Calculations on Mg<sub>2</sub>CdZnSe<sub>4</sub> (Cm) with r2SCAN yield a lowest optical phonon at the zone centre (negative if imaginary) of 42.49 cm⁻¹, a mean electronic relative permittivity of 5.188 and a long-wavelength refractive index (mean over directions) of 2.278.
Calculations on InB<sub>4</sub>NAs<sub>4</sub> (R3m) (ε<sub>biax</sub> = +2.4% in the (10-10) plane) with MACE-MPA-0 (machine-learned potential) yield a lowest optical phonon at the zone centre (negative if imaginary) of 46.08 cm⁻¹.
Calculations on 8H-zinc sulfide (ε<sub>biax</sub> = -3.6% in the (10-10) plane) with r2SCAN yield a lowest optical phonon at the zone centre (negative if imaginary) of 31.48 cm⁻¹.
With EAM (force field), we obtain for MoCu<sub>4</sub> (R-3m) (lattice parameters set to MoPd<sub>4</sub> values) a lowest optical phonon at the zone centre (negative if imaginary) of 32.89 cm⁻¹.